Simulation summary

Cl–H bond scission in adsorbed HCl on Mo(110) with a Cl precoverage of 8.0 × 10^14 cm⁻², 1.12 nm² of surface per periodic cell / RPBE//rev-vdW-DF2 (remark: the layer rearranges into a higher form than its reference, and a lower one may exist; the saddle is mainly another motion than the bond's breaking) / barrier height from the adsorbed reactant to the transition state 0.81 eV / reverse activation energy relative to the separately adsorbed products 1.51 eV
bare W(110), reaction Ru(EtCp)2 → Ru(EtCp)* + EtCp* (Ru(EtCp)2 = bis(ethylcyclopentadienyl)ruthenium) at a full inhibitor layer of trimethoxy(propyl)silane (bound by Si(nPr)(OMe)3 → SiC5H13O2* + CH2O* + ½ H2; 2.0 per nm²), 1.48 nm² cell, gas at 10 Pa / transition-state theory on rev-vdW-DF2//r²SCAN+rVV10 (remark: not checked against measurements; a structure isn't fully relaxed; from a constrained structure, not a true saddle; includes a rearrangement of the surface; the inhibitors move aside, over an unknown barrier; with estimated vibrations) / log10 of the rate constant from the adsorbed state in s⁻¹ at 250 °C -26.9
the reaction RhCl* → Rh* + Cl* on Rh(211) precovered with 7.5 O per nm², 1.07 nm² cell / RPBE//rev-vdW-DF2 (remark: this method puts whole depositions too far uphill; the layer rearranges into a higher form than its reference, and a lower one may exist) / reaction energy E_rxn, non-interacting separate adsorbates 0.25 eV
1H-AlCaSi, DFT-r2SCAN optimised crystal structure / LAK / ρ₀λ product along a (constant mean free path approximation) 17.0 ×10⁻¹⁶ Ω m² / product of bulk resistivity and electron mean free path for current along c, with constant mean free path 27.1 ×10⁻¹⁶ Ω m² / constant-mean-free-path ρλ (harmonic mean over the three principal axes) 19.4 ×10⁻¹⁶ Ω m²
3R-MoS2 (R3m), interstitial N / DD-RSH-CAM (remark: a lower state may be missing; this method missed its lab check on levels) / zero-phonon transition energy for electron capture by the q = 0 defect 0.77 eV / d_FC (electron capture, initial charge state 0) 0.05 eV / peak emission energy E_em for electron capture at charge 0 (if radiative) 0.72 eV / FWHM at room temperature of the luminescence from electron capture by a centre of charge 0 0.12 eV
amorphous InGaZnO4 of low density (5.53 g/cm³), O atom (neighbours Ga at 1.91 Å (which has 4 O), Zn at 1.98 Å (4 O), Zn at 2.06 Å (4 O), In at 2.27 Å (5 O); 2.33 Å from the defect) at an O vacancy (charge +2; the missing O was bonded to 1 Ga and 2 Zn; nearest metals Zn at 2.2 Å, Ga at 2.3 Å, Zn at 2.5 Å, Zn at 3.1 Å and Ga at 3.7 Å), 1 eV broadening, energy scale calibrated to ZnO's measured peak / r²SCAN with half a core hole (remark: not checked against measurements; a learned potential made the glass) / oxygen K-edge photoabsorption cross section at peak 1 of 2 1.33 Mb / O K-edge XAS intensity at the top of peak 2 of 2 (as a cross section) 0.45 Mb
Mn + In system (two neutral atoms in free space), lowest electronic state found, relative to the separated-atom limit / scalar-relativistic LDA (remark: not checked against measurements) / E_int at R = 0.7 Å 589.4 eV / E_int at R = 0.8 Å 354.5 eV / E_int at R = 0.9 Å 225.4 eV / E_int at R = 1 Å 147.7 eV / E_int at R = 1.1 Å 97.15 eV / E_int at R = 1.2 Å 63.74 eV
gas-phase reaction InH2(iBu) → InH3 + Me2C=CH2 / ωB97M-V//PBE0-D3(BJ) (remark: not checked against measurements) / reaction enthalpy at 298 K 82.9 kJ mol⁻¹ / reaction Gibbs energy, Δ_rG, at T = 298 K and p = 1 bar 40 kJ mol⁻¹ / reaction Gibbs energy, Δ_rG, at T = 500 K and p = 1 bar 10 kJ mol⁻¹ / reaction Gibbs energy, Δ_rG, at T = 700 K and p = 1 bar -20 kJ mol⁻¹
free-standing (101) slab of polar orthorhombic (Pca21) Hf0.5Zr0.5O2 with 8 cation layers, polar axis c, Hf and Zr in alternate planes, in-plane lattice relaxed, with areas as cut, with 1 × (OH⁻ added on the positive face and H⁺ added on the negative face) per 37 Å² cell / r²SCAN+rVV10 (remark: not checked against measurements) / mean cation–anion bond length in cation layer 1 (numbered from the positively polarized face) 2.067 Å / mean cation–anion bond length in cation layer 2 (numbered from the positively polarized face) 2.166 Å / mean cation–anion bond length in cation layer 3 (numbered from the positively polarized face) 2.147 Å / mean cation–anion bond length in cation layer 4 (numbered from the positively polarized face) 2.136 Å / mean cation–anion bond length in cation layer 5 (numbered from the positively polarized face) 2.134 Å / mean cation–anion bond length in cation layer 6 (numbered from the positively polarized face) 2.133 Å
Si3N4/Si(001), N atom (bonded to 3 Si at 1.78 to 1.84 Å; 2.4 Å from the defect's centre; 2.5 Å into the amorphous Si3N4 from the interface) at an N vacancy (charge -1; 3.3 Å into the amorphous Si3N4 from the interface) in a stack / HSE06 ΔSCF (remark: atoms' shifts narrowly missed their lab check; one small model of the interface) / E_B(N 1s, with defect) − E_B(N 1s, same atom without defect) -1.91 eV
SiF3I(ads) → SiF3(ads) + I(ads) on Si-terminated NbSi2(10-12) / optB88-vdW//rev-vdW-DF2 (remark: not checked against measurements) / reaction energy E_rxn, non-interacting separate adsorbates -1.28 eV
one Re adatom on free-standing monolayer 1H-MoS2 with a 21.8° pentagon-heptagon tilt boundary containing Mo-Mo bonds / rev-vdW-DF2 on r²SCAN+rVV10 geometries (remark: the same calculation in r2SCAN+rVV10 missed its lab check; the saddle is unconfirmed) / transition-state energy of through-layer migration, adatom on the pristine layer as reference -3.69 eV
gas-phase dissociative electron attachment e⁻ + Ir(acac)(cod) → Ir(acac)⁻ + cod, acac: acetylacetonato, cod: 1,5-cyclooctadiene / B2GP-PLYP-D3(BJ)//ωB97X-D3(BJ) (remark: not checked against measurements; a ground state's spin is unsure) / thermodynamic threshold (T = 0 K) 4.85 eV
amorphous Si3N4 with 4.3 NH2 and 4.3 NH per nm², carrying the product of Ru(chd)(CO)3 → Ru(chd)(CO)2* + CO, reaction Ru(chd)(CO)2* + H2 → Ru(chd)(CO)(H2)* + CO (with the co-reactant's H-H bond parted), cell footprint 1.16 nm² / rev-vdW-DF2//r²SCAN+rVV10 (remark: not checked against measurements; a lower path may exist; its edge-sharing tetrahedra may be unusually reactive; one patch of a glass that a learned potential made; the slab has a lower form) / ΔE‡ (from the adsorbed state) 1.89 eV / apparent barrier (transition state vs. separated reactants) 1.71 eV
HfSi2 (Cmcm, #63), V_Hf-V_Si divacancy / RPBE (remark: not checked against measurements) / pairing energy (energy released on pairing) for Si vacancy and Hf vacancy -0.33 eV
pseudomorphic Ag on Pd(111) / r²SCAN+rVV10 (remark: this method missed its lab check on wetting; the program warned about an electronic state; the slab's magnetism may be an artefact) / energy change per atom on transferring metal from its unstrained bulk to monolayer 2 0.01 eV / energy change per atom on transferring metal from its unstrained bulk to monolayer 3 0.07 eV
reaction star-C4* → CCC* + C* on Si-terminated IrSi(011) (axes b < a < c), star-C4: three bare carbon atoms around a fourth / rev-vdW-DF2 / d_TS(C–C) of the breaking bond 2.21 Å / abs(ν_imag) at the TS, rigid slab 425 cm-1 / transition-state net Bader charge of the adsorbate -2.00 e / change in forward activation energy on including zero-point energy -0.08 eV
WSi2 (I4/mmm, #139), randomly distributed Si vacancies, Si-site fraction 5%, overall site fraction 3.2/100 / r²SCAN on PBEsol geometries / rough proportion of the projected density of states (PDOS) at the Fermi energy due to tungsten 93 % / rough proportion of the projected density of states (PDOS) at the Fermi energy due to silicon 7 %
layered hexagonal (held flat) GaN with Y on 33.3% of the cation sites, clamped to the wurtzite phase's (0001) plane at -3% biaxial strain, one quasi-random Ga32Y16N48 cell / r²SCAN+rVV10 / mean net Bader charge of Ga 1.57 e / mean net Bader charge of Y 2.00 e / mean net Bader charge of N -1.72 e
C (Fd-3m), Se on C's site, in its lowest form at each charge / DD-r²SCAN / V_rel (q = +2, E_F = VBM) 11.3 Å³ / Ω_rel for q = +2 with E_F at the conduction-band minimum 13.1 Å³ / gradient of formation energy against tensile biaxial strain, (001) plane, charge +2, p-type limit (E_F at VBM) -591 meV/% / dE^f/dε under [110] uniaxial tension, charge state +2, E_F = E_V -293 meV/%
wurtzite GaN doped with 8.33% In on the cation sites, (0001) film, ε_xx = ε_yy = -1%, single SQS cell (Ga44In4N48), single ferroelectric domain / LDA (remark: not checked against measurements) / e33 0.75 C/m2 / e31 -0.58 C/m2 / e15 -0.39 C/m2 / thin-film piezoelectric stress constant e31,f (clamped) -0.78 C/m2
aqueous-phase Si–N bond cleavage by H2O, aided by ethylenediamine, in the SiN_x model cluster Si(NHSiH3)3-NH2, plus 3 explicit H2O, etchant conc. 1 M, proceeding associatively on a path other than the lowest found / LC-ωPBE-D3(BJ)/SMD//B3LYP-D4 (remark: this method missed its lab check; ωB97M-V's Si-N barriers are far below those from measured etch rates) / Gibbs energy of activation at 25 °C taken as the largest increase from the reactants or any preceding minimum 70.2 kJ mol⁻¹
La/Nb co-doped orthorhombic Pbcn HfO2 with 3.12% La and 3.12% Nb on the cation sites, zero stress, one Hf30LaNbO64 special quasirandom structure (SQS) / HSE06 on r²SCAN+rVV10 geometries (remark: not checked against measurements) / theoretical band gap (counting any defect levels) 5.1 eV
short-circuited Zr(0001)/wurtzite Al0.67Sc0.33N(0001)/Zr(0001) capacitor, monodomain ordered-alloy slab of 8 cation planes, minority cations forming zigzag chains, hcp Zr strained to be commensurate with the slab / PBEsol on r²SCAN+rVV10 geometries (remark: not checked against measurements; an interface reacted; a band edge may be pinned at the Fermi level) / out-of-plane electric field E_z inside the film (negative if antiparallel to P) 0.3 MV/cm
gaseous Mo(CO)2, name: dicarbonylmolybdenum / r²SCAN-D4//ωB97X-D3(BJ) (remark: not checked against measurements) / VDE of the anion 1.46 eV
anatase-type TiO2 with 2 substitutional N and 1 vacancy, all on the O sublattice, per 8-formula-unit cell, minimum-energy configuration among those examined, no residual stress, sp. gr. C2/m, anatase parent-cell axes (a ≤ b) / LDA (remark: the same calculation in PBEsol on the r2SCAN+rVV10 structure missed its lab check) / high-frequency dielectric constant along a 6.37 / ε_∞ along b 6.47 / cc component of the high-frequency dielectric tensor ε_∞ 6.39
cleavage of hydrogen from surface-bound CH2N, with HCN and H both staying adsorbed, on C54-TiSi2(111) terminated by silicon / r²SCAN+rVV10//rev-vdW-DF2 (remark: the same calculation in rev-vdW-DF2 missed its lab check) / barrier height from the adsorbed reactant to the transition state 0.61 eV
NH-terminated TiN(111) (1 ML of NH on the sites of the next N layer), C atom (in C3H9Si; bonded to 3 H and Si; one of 3 alike) of the adsorbed product of the step N-H* + SiMe3(NMe2) → N-SiMe3* + HNMe2, θ = 1.08 nm⁻² / RPBE ΔSCF on r²SCAN+rVV10 geometries (remark: its lab check passed, but had no case like this; an idealized termination; the product may have lower forms; the hole is probably overscreened in this small cell) / binding energy of the C 1s photoemission line (zero at the Fermi level, calibrated using one measured line) 284.95 eV
SrHfO3 perovskite, orthorhombic Pnma, fully relaxed, pseudocubic setting with a ≤ b ≤ c / LDA (remark: this method missed its lab check) / a-axis lattice constant 4.030 Å / b 4.040 Å / unit cell parameter c 4.040 Å / volume per f.u. 65.78 Å³
otherwise H-covered Si(001)-2×1, band of the rock of SiH3 bonded to Ge (2 modes per cell) at the reacting site after the step SiH3Cl(g) → SiH3* + Cl* (at the two atoms of one dimer (bare Ge and bare Ge)), 2.4 nm² cell / rev-vdW-DF2 (remark: the product may have lower forms) / mean harmonic wavenumber weighted by IR intensity 491 cm-1
reaction TiH2Cl(g) + e⁻ → TiHCl⁺(g) + H(g) + 2e⁻ / r²SCAN-D4//ωB97X-D3(BJ) (remark: not checked against measurements) / thermodynamic threshold (T = 0 K) 10.27 eV
amorphous Ta2O5 surface with an OH density of 4.7 nm⁻², reaction Hf(NMe2)4 → HfC8H24N4(H2)* (in which the surface's O-H bond parts, with what it took from the surface in brackets; Hf(NMe2)4 = tetrakis(dimethylamido)hafnium) at a full inhibitor layer of bis(dimethylamino)dimethylsilane (bound by SiMe2(NMe2)2 + H* → SiC4H12N* + C2H7N; 3.1 per nm²), less one molecule per cell,, supercell area 1.27 nm², p_gas = 10 Pa / transition-state theory on HSE06-D3(BJ)//r²SCAN+rVV10 (remark: not checked against measurements; a lower path may exist; from a constrained structure, not a true saddle; one patch of a glass that a learned potential made; the slab has a lower form; with estimated vibrations) / log10 of the net rate per site in s⁻¹ at 150 °C, ignoring competing reactions -7.4 / log10 of the net rate per site in s⁻¹ at 250 °C, ignoring competing reactions -7.3 / log10 of the net rate per site in s⁻¹ at 350 °C, ignoring competing reactions -7.5